DFT results

15R-ZnS, holes by HSE06+SOC => Seebeck coefficient α for a doping density of 1e+20/cm³ at 900 K 324 uV/K
delafossite LaCuO2 [R-3m], holes by HSE06+SOC => Seebeck coefficient α for a doping density of 1e+18/cm³ at 900 K 877 uV/K, Seebeck coefficient α for a doping density of 1e+19/cm³ at 900 K 678 uV/K, Seebeck coefficient α for a doping density of 1e+20/cm³ at 900 K 480 uV/K, Seebeck coefficient α for a doping density of 1e+21/cm³ at 900 K 282 uV/K
ZrCu$_{2}$Te$_{2}$Se [C2/m, No. 12], n-type carriers by HSE06+SOC => Seebeck coefficient α for a doping density of 1e+18/cm³ at 900 K -4 uV/K
Sr3In4Pb [Cmcm], holes by HSE06+SOC => Seebeck coefficient α for a doping density of 1e+18/cm³ at 900 K 3 uV/K, Seebeck coefficient α for a doping density of 1e+19/cm³ at 900 K 3 uV/K, Seebeck coefficient α for a doping density of 1e+20/cm³ at 900 K 5 uV/K
BaBiNbO6 [P-31c], holes by HSE06+SOC (remark: The holes are so heavy that they may hop rather than move in bands, which the calculation assumes) => Seebeck coefficient α for a doping density of 1e+18/cm³ at 900 K 911 uV/K, Seebeck coefficient α for a doping density of 1e+19/cm³ at 900 K 713 uV/K, Seebeck coefficient α for a doping density of 1e+20/cm³ at 900 K 514 uV/K, Seebeck coefficient α for a doping density of 1e+21/cm³ at 900 K 316 uV/K
Ga$_{2}$CaAs$_{2}$ [R$\bar{3}$m, No. 166], holes by r2SCAN+SOC (remark: The undoped crystal's own electrons and holes change the coefficient by 10 μV/K or more up to 10¹⁹ per cm³ at 600 K and up to 10¹⁹ at 900 K, and the second set's often at heavier doping and lower temperature too. Those values hang on the gap, and on giving electrons and holes the same relaxation time. r2SCAN usually makes a gap too narrow. HSE06 gives these bands a gap of 0.38 eV) => Seebeck coefficient α for a doping density of 1e+18/cm³ at 900 K 9 uV/K
Ag$_{4}$P$_{2}$S$_{7}$ [C2/c, No. 15], n-type carriers by HSE06+SOC => Seebeck coefficient α for a doping density of 1e+21/cm³ at 900 K -110 uV/K
PtTaS$_{5}$ [Cmcm, No. 63], n-type carriers by r2SCAN+SOC (remark: The undoped crystal's own electrons and holes change the coefficient by 10 μV/K or more up to 10²⁰ per cm³ at 300 K, up to 10²⁰ at 600 K and up to 10²¹ at 900 K, and the second set's often at heavier doping and lower temperature too. Those values, of which some even have their sign reversed, hang on the overlap, and on giving electrons and holes the same relaxation time. r2SCAN can close a real gap. HSE06 gives these bands no gap) => Seebeck coefficient α for a doping density of 1e+18/cm³ at 900 K 5 uV/K, Seebeck coefficient α for a doping density of 1e+19/cm³ at 900 K 5 uV/K, Seebeck coefficient α for a doping density of 1e+20/cm³ at 900 K 4 uV/K, Seebeck coefficient α for a doping density of 1e+21/cm³ at 900 K -4 uV/K
SnCu$_{2}$O$_{3}$ [Imm2, No. 44], n-type carriers by HSE06+SOC => Seebeck coefficient α for a doping density of 1e+18/cm³ at 900 K -27 uV/K, Seebeck coefficient α for a doping density of 1e+19/cm³ at 900 K -28 uV/K, Seebeck coefficient α for a doping density of 1e+20/cm³ at 900 K -41 uV/K, Seebeck coefficient α for a doping density of 1e+21/cm³ at 900 K -48 uV/K
beta′-Mg$_{9}$Si$_{5}$, holes by r2SCAN+SOC (remark: The undoped crystal's own electrons and holes change the coefficient by 10 μV/K or more up to 10¹⁹ per cm³ at 300 K, up to 10¹⁹ at 600 K and up to 10²⁰ at 900 K, and the second set's often at heavier doping and lower temperature too. Those values, of which some even have their sign reversed, hang on the gap, and on giving electrons and holes the same relaxation time. r2SCAN usually makes a gap too narrow. HSE06 gives these bands a gap of 0.17 eV) => Seebeck coefficient α for a doping density of 1e+19/cm³ at 900 K 0 uV/K
Lu$_{2}$Ge$_{2}$O$_{7}$ [C2/m, No. 12], holes by HSE06+SOC => Seebeck coefficient α for a doping density of 1e+18/cm³ at 900 K 842 uV/K, Seebeck coefficient α for a doping density of 1e+19/cm³ at 900 K 643 uV/K, Seebeck coefficient α for a doping density of 1e+20/cm³ at 900 K 445 uV/K, Seebeck coefficient α for a doping density of 1e+21/cm³ at 900 K 249 uV/K
TlSm$_{3}$C [Pm$\bar{3}$m, No. 221], holes by HSE => Seebeck coefficient α for a doping density of 1e+18/cm³ at 900 K 23 uV/K, Seebeck coefficient α for a doping density of 1e+19/cm³ at 900 K 25 uV/K, Seebeck coefficient α for a doping density of 1e+20/cm³ at 900 K 50 uV/K, Seebeck coefficient α for a doping density of 1e+21/cm³ at 900 K 137 uV/K
Ge$_{2}$As$_{2}$Te$_{5}$ [P$\bar{3}$m1, No. 164], holes by r2SCAN+SOC (remark: The undoped crystal's own electrons and holes change the coefficient by 10 μV/K or more up to 10¹⁸ per cm³ at 300 K, up to 10¹⁹ at 600 K and up to 10²⁰ at 900 K, and the second set's often at heavier doping and lower temperature too. Those values, of which some even have their sign reversed, hang on the gap, and on giving electrons and holes the same relaxation time. r2SCAN usually makes a gap too narrow. HSE06 gives these bands a gap of 0.37 eV) => Seebeck coefficient α for a doping density of 1e+18/cm³ at 900 K -11 uV/K, Seebeck coefficient α for a doping density of 1e+19/cm³ at 900 K 17 uV/K
BiTeSe$_{3}$ [P2$_{1}$/m, No. 11], holes by HSE06+SOC => Seebeck coefficient α for a doping density of 1e+18/cm³ at 900 K -2 uV/K, Seebeck coefficient α for a doping density of 1e+19/cm³ at 900 K -2 uV/K, Seebeck coefficient α for a doping density of 1e+20/cm³ at 900 K -2 uV/K
Cu$_{9}$SbAs$_{2}$S$_{12}$ [I$\bar{4}$2m, No. 121], n-type carriers by r2SCAN+SOC (remark: The undoped crystal's own electrons and holes change the coefficient by 10 μV/K or more up to 10²⁰ per cm³ at 300 K, up to 10²⁰ at 600 K and up to 10²¹ at 900 K, and the second set's often at heavier doping and lower temperature too. Those values, of which some even have their sign reversed, hang on the overlap, and on giving electrons and holes the same relaxation time. r2SCAN can close a real gap. HSE06 gives these bands a gap of 0.62 eV) => Seebeck coefficient α for a doping density of 1e+20/cm³ at 900 K 8 uV/K
C9H9Br2CuN2 [C2/m], holes by HSE06+SOC (remark: The holes are so heavy that they may hop rather than move in bands, which the calculation assumes) => Seebeck coefficient α for a doping density of 1e+18/cm³ at 900 K -161 uV/K
NH4La(SO4)2 [P21/m], electrons by HSE06+SOC => Seebeck coefficient α for a doping density of 1e+21/cm³ at 900 K -194 uV/K
In$_{3}$AgSb$_{2}$Te$_{2}$ [P$\bar{4}$m2, No. 115], holes by r2SCAN+SOC (remark: The undoped crystal's own electrons and holes change the coefficient by 10 μV/K or more up to 10¹⁹ per cm³ at 300 K, up to 10¹⁹ at 600 K and up to 10²⁰ at 900 K, and the second set's often at heavier doping and lower temperature too. Those values, of which some even have their sign reversed, hang on the gap, and on giving electrons and holes the same relaxation time. r2SCAN usually makes a gap too narrow. HSE06 gives these bands a gap of 0.27 eV) => Seebeck coefficient α for a doping density of 1e+19/cm³ at 900 K 8 uV/K
KCuO [I4/mmm], holes by HSE06+SOC => Seebeck coefficient α for a doping density of 1e+18/cm³ at 900 K 838 uV/K, Seebeck coefficient α for a doping density of 1e+19/cm³ at 900 K 639 uV/K, Seebeck coefficient α for a doping density of 1e+20/cm³ at 900 K 441 uV/K, Seebeck coefficient α for a doping density of 1e+21/cm³ at 900 K 246 uV/K
VTaO$_{5}$ [P2$_{1}$/c, No. 14], n-type carriers by r2SCAN+SOC => Seebeck coefficient α for a doping density of 1e+21/cm³ at 900 K -89 uV/K
antifluorite K2PtCl6 [Fm-3m], holes by HSE06+SOC => Seebeck coefficient α for a doping density of 1e+18/cm³ at 900 K 817 uV/K, Seebeck coefficient α for a doping density of 1e+19/cm³ at 900 K 619 uV/K, Seebeck coefficient α for a doping density of 1e+20/cm³ at 900 K 420 uV/K, Seebeck coefficient α for a doping density of 1e+21/cm³ at 900 K 221 uV/K
ordered Mg$_{0.2}$Zn$_{0.8}$Te [P3m1, No. 156], n-type carriers by HSE06+SOC => Seebeck coefficient α for a doping density of 1e+18/cm³ at 900 K -449 uV/K, Seebeck coefficient α for a doping density of 1e+19/cm³ at 900 K -268 uV/K, Seebeck coefficient α for a doping density of 1e+20/cm³ at 900 K -158 uV/K
Rb2KInF6 [Fm-3m, cubic], hole-type charge carriers by HSE06+SOC => Seebeck coefficient α for a doping density of 1e+18/cm³ at 900 K 862 uV/K, Seebeck coefficient α for a doping density of 1e+19/cm³ at 900 K 664 uV/K, Seebeck coefficient α for a doping density of 1e+20/cm³ at 900 K 465 uV/K, Seebeck coefficient α for a doping density of 1e+21/cm³ at 900 K 265 uV/K
InSrAs [Pnma, No. 62], n-type carriers by r2SCAN+SOC (remark: The undoped crystal's own electrons and holes change the coefficient by 10 μV/K or more up to 10²⁰ per cm³ at 300 K, up to 10²¹ at 600 K and up to 10²¹ at 900 K, and the second set's often at heavier doping and lower temperature too. Those values hang on the overlap, and on giving electrons and holes the same relaxation time. r2SCAN can close a real gap. HSE06 gives these bands no gap) => Seebeck coefficient α for a doping density of 1e+18/cm³ at 900 K -2 uV/K, Seebeck coefficient α for a doping density of 1e+19/cm³ at 900 K -3 uV/K
Ba5Ta2O9(O2) [C2/c], holes by HSE06+SOC => Seebeck coefficient α for a doping density of 1e+18/cm³ at 900 K 727 uV/K, Seebeck coefficient α for a doping density of 1e+19/cm³ at 900 K 529 uV/K, Seebeck coefficient α for a doping density of 1e+20/cm³ at 900 K 330 uV/K, Seebeck coefficient α for a doping density of 1e+21/cm³ at 900 K 123 uV/K
As2Se2S [R3m], holes by r2SCAN+SOC (remark: The undoped crystal's own electrons and holes change the coefficient by 10 μV/K or more up to 10¹⁸ per cm³ at 600 K and up to 10¹⁹ at 900 K, and the second set's often at heavier doping and lower temperature too. Those values hang on the gap, and on giving electrons and holes the same relaxation time. r2SCAN usually makes a gap too narrow. HSE06 gives these bands a gap of 0.97 eV) => Seebeck coefficient α for a doping density of 1e+18/cm³ at 900 K 8 uV/K
Ge$_{5}$As$_{2}$Te$_{8}$ [P$\bar{3}$m1, No. 164], holes by HSE06+SOC => Seebeck coefficient α for a doping density of 1e+18/cm³ at 900 K 115 uV/K, Seebeck coefficient α for a doping density of 1e+19/cm³ at 900 K 152 uV/K, Seebeck coefficient α for a doping density of 1e+20/cm³ at 900 K 213 uV/K
BiAgOS [P4/nmm, No. 129], holes by r2SCAN+SOC (remark: The undoped crystal's own electrons and holes change the coefficient by 10 μV/K or more up to 10¹⁸ per cm³ at 600 K and up to 10¹⁹ at 900 K, and the second set's often at heavier doping and lower temperature too. Those values, of which some even have their sign reversed, hang on the gap, and on giving electrons and holes the same relaxation time. r2SCAN usually makes a gap too narrow. HSE06 gives these bands a gap of 1.12 eV) => Seebeck coefficient α for a doping density of 1e+18/cm³ at 900 K -15 uV/K
Zr$_{8}$Sc$_{2}$O$_{19}$ [P$\bar{4}$m2, No. 115], holes by HSE06+SOC (remark: The holes are so heavy that they may hop rather than move in bands, which the calculation assumes) => Seebeck coefficient α for a doping density of 1e+18/cm³ at 900 K 790 uV/K, Seebeck coefficient α for a doping density of 1e+19/cm³ at 900 K 592 uV/K, Seebeck coefficient α for a doping density of 1e+20/cm³ at 900 K 394 uV/K, Seebeck coefficient α for a doping density of 1e+21/cm³ at 900 K 197 uV/K
InPt$_{2}$Ti$_{2}$Sb [I$\bar{4}$2d, No. 122], holes by HSE06+SOC => Seebeck coefficient α for a doping density of 1e+18/cm³ at 900 K 609 uV/K, Seebeck coefficient α for a doping density of 1e+19/cm³ at 900 K 564 uV/K, Seebeck coefficient α for a doping density of 1e+20/cm³ at 900 K 368 uV/K, Seebeck coefficient α for a doping density of 1e+21/cm³ at 900 K 175 uV/K
LiH$_{2}$C$_{5}$O$_{4}$ [P$\bar{1}$, No. 2], holes by HSE06+SOC (remark: The holes are so heavy that they may hop rather than move in bands, which the calculation assumes) => Seebeck coefficient α for a doping density of 1e+18/cm³ at 900 K 797 uV/K, Seebeck coefficient α for a doping density of 1e+19/cm³ at 900 K 599 uV/K, Seebeck coefficient α for a doping density of 1e+20/cm³ at 900 K 400 uV/K, Seebeck coefficient α for a doping density of 1e+21/cm³ at 900 K 199 uV/K
MgOs3B4 [Cmcm], holes by HSE06+SOC => Seebeck coefficient α for a doping density of 1e+18/cm³ at 900 K -2 uV/K, Seebeck coefficient α for a doping density of 1e+19/cm³ at 900 K -2 uV/K, Seebeck coefficient α for a doping density of 1e+20/cm³ at 900 K -3 uV/K, Seebeck coefficient α for a doping density of 1e+21/cm³ at 900 K -8 uV/K